tetragonal potassium gold iodide K$_5$AuI$_4$ (#139) by PET-MAD-S 1.6+D3(BJ) (machine-learned potential) => lowest q = 0 optical phonon frequency ν$_{opt}$ (minus sign if imaginary) 16.28 1/cm
cubic scandium tantalum oxide Sc$_3$TaO (#221) by GGA-PBEsol => lowest q = 0 optical phonon frequency ν$_{opt}$ (minus sign if imaginary) 118.3 1/cm, total EPC strength λ 0.678, electron MFP at 300 K 2.105 nm
orthorhombic Nb$_3$Al$_5$ intermetallic (#65) by GGA-PBEsol => lowest q = 0 optical phonon frequency ν$_{opt}$ (minus sign if imaginary) 130.4 1/cm, total EPC strength λ 0.263, electron MFP at 300 K 9.809 nm
rhombohedral indium aluminum nitride InAl$_6$N$_7$ (#160), +1% strain applied along the [0001] axis by r²SCAN => lowest q = 0 optical phonon frequency ν$_{opt}$ (minus sign if imaginary) 69.35 1/cm, ⟨ε$_∞$⟩ 4.684, static refractive index n(0) averaged over directions 2.164
hexagonal lanthanum lutetium oxide LaLuO$_3$ (#187) by r²SCAN => lowest q = 0 optical phonon frequency ν$_{opt}$ (minus sign if imaginary) 82.75 1/cm, average lattice thermal conductivity at 300 K 11.80 W m⁻¹ K⁻¹, basal-plane (⊥ c) lattice thermal conductivity at T = 300 K 9.484 W m⁻¹ K⁻¹, lattice thermal conductivity κ$_L$ along c at 300 K 16.42 W m⁻¹ K⁻¹, directionally averaged lattice thermal conductivity at 300 K without isotope scattering 11.80 W m⁻¹ K⁻¹
orthorhombic silver oxide Ag$_2$O$_3$ (#43), +1.5% strain applied along the [001] axis by HSE => lowest q = 0 optical phonon frequency ν$_{opt}$ (minus sign if imaginary) 116.3 1/cm
tetragonal SrMgAgSn$_2$ intermetallic (#119), +3% axial strain along [001] at fixed cross-section by HSE => lowest q = 0 optical phonon frequency ν$_{opt}$ (minus sign if imaginary) 46.50 1/cm
Sr2Ag2CoO2S2 (I4/mmm) by r²SCAN => lowest q = 0 optical phonon frequency ν$_{opt}$ (minus sign if imaginary) 30.14 1/cm
CdHfN2 (I41/amd), on the lattice of MgHfN2 by PET-OMat-S (machine-learned potential) => lowest q = 0 optical phonon frequency ν$_{opt}$ (minus sign if imaginary) 82.43 1/cm
monoclinic Al$_6$AsPS$_4$ (#12) by PET-MAD-S 1.6 (machine-learned potential) => lowest q = 0 optical phonon frequency ν$_{opt}$ (minus sign if imaginary) 77.97 1/cm
orthorhombic K$_4$IBrCl$_2$F$_4$ (#38), (001) in-plane biaxial strain of -4.5% by GGA-PBEsol => lowest q = 0 optical phonon frequency ν$_{opt}$ (minus sign if imaginary) 46.96 1/cm, ⟨ε$_∞$⟩ 2.668, static refractive index n(0) averaged over directions 1.633
tetragonal MgZn$_8$ intermetallic (#139) by r²SCAN => lowest q = 0 optical phonon frequency ν$_{opt}$ (minus sign if imaginary) 67.63 1/cm
L12 Ni$_3$Co (#221) by GGA-PBEsol => lowest q = 0 optical phonon frequency ν$_{opt}$ (minus sign if imaginary) 212.3 1/cm
tetragonal MgNi$_2$In intermetallic (#123) by PET-OMat-S (machine-learned potential) => lowest q = 0 optical phonon frequency ν$_{opt}$ (minus sign if imaginary) 94.51 1/cm
monoclinic sodium tin magnesium telluride Na$_2$SnMg$_2$Te$_4$ (#12) by PET-OMat-S (machine-learned potential) => lowest q = 0 optical phonon frequency ν$_{opt}$ (minus sign if imaginary) -31.40 1/cm
In3ScAl2Sb6 (Pmm2) by r²SCAN => lowest q = 0 optical phonon frequency ν$_{opt}$ (minus sign if imaginary) 30.68 1/cm